Computed values

| Formula | Symmetry | Theory | n at 589 nm along the indicatrix axis 36° from the crystallographic c axis | Refractive index for 589 nm light polarised at an angle of 17° to the a-axis | RI at 589 nm (along b) |
|---|---|---|---|---|---|
| monoclinic Na2MgUSe4 | P2/m | r2SCAN+rVV10 shifted to the HSE06 gap | 2.25 | 2.42 | 2.53 |